| Formula | Symmetry | System | Functional | Percentage ratio of third-order to harmonic forces under classical thermal sampling | Γ_4ph as a percentage of Γ_total for heat-carrying phonons | 100 × κC/(κP + κC) |
|---|---|---|---|---|---|---|
| TiGeSi | C2/c | 600 K | r2SCAN | 21 | 11 | 3 |
| Mg2VO3 | P-3m1 | 300 K | r2SCAN+U | 14 | 7 | 1 |